## FeNiMn2O6 in R3
PBEsol results
remark: not the ground state; doubtful: the cell isn't fully relaxed
total magnetic moment per atom: 1.04 μ_B/atom

## Mn2Pd4InSn in R-3m, FM spin arrangement
vdW-DF-cx results
total magnetic moment per atom: 1.04 μ_B/atom

## TiVO4 in C2/m
PBEsol results
total magnetic moment per atom: 0.17 μ_B/atom

## LiCoF4 in Cmmm
r2SCAN results
remark: not the ground state
total magnetic moment per atom: 0.00 μ_B/atom

## Ca2MnBiO6 in C2/m, -2.4% uniaxial strain along [010], other dimensions held
r2SCAN results
total magnetic moment per atom: 0.32 μ_B/atom

## Sc4CoAg3 in P4/mmm
r2SCAN results
total magnetic moment per atom: 0.08 μ_B/atom

## OsTlBr6 in R-3m, +1.5% strain applied along the [11-20] axis
r2SCAN results
total magnetic moment per atom: 0.00 μ_B/atom

## UCo5Si3 in P4/mmm, (001) biaxial strain, ε = +1.5%
AM05 results
total magnetic moment per atom: 0.62 μ_B/atom

## La4Ga3FeO12 in P-1
r2SCAN+rVV10 results
total magnetic moment per atom: 0.25 μ_B/atom

## FeCoPd6 in P4/mmm
MS-B86bl results
total magnetic moment per atom: 0.92 μ_B/atom

## ZrV2O6 in Cm, spins parallel
WC results
total magnetic moment per atom: 0.22 μ_B/atom

## γ-Ni2SiO4, at a pressure of 20 GPa
mBJ results
total magnetic moment per atom: 0.57 μ_B/atom

## RbCrTeO6 in P312, at a pressure of 10 GPa
M06-2X results
total magnetic moment per atom: 0.11 μ_B/atom

## EuBr3 in Cmcm
r2SCAN+D3(BJ) results
total magnetic moment per atom: 1.51 μ_B/atom

## Ag2NiPbO4 in P2/m
PBEsol results
remark: not the ground state
total magnetic moment per atom: 0.24 μ_B/atom

## Mn2W7 in P-3m1
PBEsol+SOC results
total magnetic moment per atom: 0.31 μ_B/atom